formula, symmetry, system, functional, remark, result, lab value
monoclinic ordered GaP0.125As0.5Sb0.375, "Cm, No. 8", "neutral Ga vacancy (VGa) (site 5 of 8), supercell size: 32 atoms, reference: pure elements", MACE-MPA-0 (machine-learned potential), -, defect formation energy 1.58 eV, -
orthorhombic Mo1 S1 Te1, "Imm2, No. 44", "sheet, thickness of 2 layers", rev-vdW-DF2, -, ionization energy 5.18 eV, -
monoclinic ordered Cs0.5Rb0.5Ag3TeS, "Cm, No. 8", -, PBEsol, -, CBM effective mass 0.50 m_0, -
monoclinic ordered GaTe0.25Se0.25S0.5, "Pm, No. 6", "sheet, 1-layer-thick film", r2SCAN+D3(BJ)-ATM, doubtful, electron affinity χ 3.62 eV, -
trigonal Ag1 Al4 Cu1, "P3m1, No. 156", -, SevenNet-l3i5 (machine-learned potential), -, formation enthalpy -0.01 eV per atom, -
VWTaC3, P3m1, -, HSE06, -, density of electronic states g(E) within roughly 0.2 eV on either side of the Fermi level 0.395 states/eV per atom, -
triclinic Ag5 O9 Sc1, "P1, No. 1", dopants close together, PET-OMAD-S (machine-learned potential), -, energy of the pair relative to the two isolated defects -0.276 eV, -
tetragonal PbO (lead(II) oxide), "P4/nmm, No. 129", "Ta replacing Pb (TaPb), 25% Ta doping", rVV10, -, calculated width of the largest electronic gap close to E_F 0.968 eV; calculated energy gap between occupied and unoccupied states 0.000 eV, "undoped PbO (α-PbO litharge, tetragonal, P4/nmm): band gap = 1.92 eV"